First-principles data

In2NSb (space group P-4m2); PET-MAD-S 1.6 (machine-learned potential) (remark: without LO-TO splitting); top optical phonon 450 cm-1
rock-salt lead(II) selenide (space group Fm-3m); r²SCAN+rVV10 (remark: without LO-TO splitting); top optical phonon 53 cm-1; vs observed: zone-centre TO phonon 44 cm⁻¹ (NaCl type, 77 K)
alpha-tantalum hemicarbide, (0001) in-plane biaxial strain of +1.2%; DFT-LDA (remark: without LO-TO splitting); top optical phonon 668 cm-1
ScTlSe2 (space group R-3m); DFT (PBEsol) (remark: without LO-TO splitting); top optical phonon 264 cm-1